DFT results

N on O's site with added F near the interface of amorphous SiO2 on amorphous InGaZnO4, 6.5 Å into the amorphous InGaZnO4 from interface 1
functional: DFT-HSE06
remark: one site in one model
total spin magnetic moment (q = +5): 1 μB
largest atomic Hirshfeld spin population, on N, charge state +5: 0.45 μB